Computed values

ZnAgPtSc (F4̄3m), (110) face, 4.5 Å thick | DFT (PBEsol) | calculated band gap 0.00 eV
Mg₃Cd₃Se₅Te (Cm) | r2SCAN meta-GGA | calculated band gap 1.67 eV
Zn₂HfSc (Fm3̄m), (110) face, 4.6 Å thick | DFT-LDA | calculated band gap 0.00 eV
chromium diphosphide (CrP₂) (C2/m), (100) face, 14.1 Å thick | HSE06 hybrid DFT | calculated band gap 0.00 eV